Tl3VBr6 (P21/c) was studied in r2SCAN+U+rVV10, where its 6s-projected electron count per Tl site in the occupied bands equals 1.9, its centre of gravity of the occupied Tl 6s states with respect to the top of the valence band equals -3.66 eV, its 6p-projected electron count per Tl site in the occupied bands equals 0.8, its 3d-projected electron count per V site in the occupied bands equals 3.4, its centre of gravity of the occupied V 3d states with respect to the top of the valence band equals -1.89 eV and its 4p-projected electron count per Br site in the occupied bands equals 5.4.

TiV4Cr (P4/mmm) was studied in r²SCAN, where its absorptive part ε2 of the interband dielectric function averaged from 800 to 2500 nm equals 41.